reduced-density amorphous InGaZnO4 (ρ = 4.75 g cm⁻³), O atom (bonded to 1 In, 1 Ga and 1 Zn; to 2 In, 1 Ga and 1 Zn without the defect; 2.85 Å from the defect) at an O vacancy (charge +2; the missing O was bonded to 1 In, 1 Ga and 2 Zn; nearest metals Zn at 2.0 Å, Ga at 2.1 Å, Zn at 2.1 Å, In at 2.9 Å and Zn at 3.1 Å)
functional: r2SCAN
remark: such values missed their lab check; a learned potential made the glass
¹⁷O C_Q: 4.82 MHz
η (EFG): 0.67